Calculated properties

| formula | system | method | remark | effective formation energy E$_{f}$,eff at T = 300 °C, referenced to the stoichiometric bulk [eV] |
|---|---|---|---|---|
| isolated Ti adatom on C49-type TiSi$_{2}$(110) with Si termination | top atoms shifted to the lowest form found in the cut's own cell | RPBE | not checked against measurements; its lowest form is Si vacancy plus Ti on Si's site plus 2 × Si adatom; a lower form of the defect may exist; uses lower magnetic states in which it wasn't relaxed; this form of the face wouldn't be stable in equilibrium | 1.04 |
| W vacancy at the Si-terminated WSi$_{2}$(001) surface (C11b structure) | ideal cut, lowest-energy termination | RPBE | not checked against measurements; this ideal face wouldn't be stable in equilibrium; may not be converged with the cell's size | -0.23 |